Task: estimate the r2SCAN meta-GGA result for Si3N4 [I-43d, no. 220] (at the lattice parameters of Ge3N4).
Answer: calculated bandgap energy 3.11 eV
Experiment gives unstrained Si3N4 (c (cubic), Fd-3m) a band gap of 4.8 eV.

Q: What does HSE06 hybrid DFT give for Cu3NbSe3S [R3m] (+2% biaxial strain in the (11-20) plane)?
A: The calculated bandgap energy is 2.29 eV.

Q: What does PBE+D3(BJ) give for Mo2Re2S5Se3 [Cm, no. 8] ((100) biaxial strain, ε∥ = +3.6%, ε⊥ = 0)?
A: The calculated bandgap energy is 0.00 eV.

Task: estimate the HSE06 hybrid DFT result for In2GaScN4 [Pm, no. 6].
Answer: calculated bandgap energy 2.03 eV